Calculated properties

We ran PBE on CuPdNiZn in F-43m and found that its average Fermi velocity is 6.973 10⁵ m/s.
We ran PBEsol on Pt$_3$Mn in No. 221 (on the lattice of MnCo3) (remark: doubtful) and found that its average Fermi velocity is 4.233 10⁵ m/s.